Calculated properties

Calculations on AuBa6P3 (P21/m) with r2SCAN+rVV10 yield an electron occupation of the 5p subshell per barium atom of 6.0, a centre of gravity of the occupied Ba 5p states with respect to the top of the valence band of -14.17 eV, an electron occupation of the 5d subshell per gold atom of 9.9, a centre of gravity of the occupied Au 5d states with respect to the top of the valence band of -4.50 eV, an electron occupation of the 3p subshell per phosphorus atom of 4.9 and a centre of gravity of the occupied P 3p states with respect to the top of the valence band of -1.92 eV.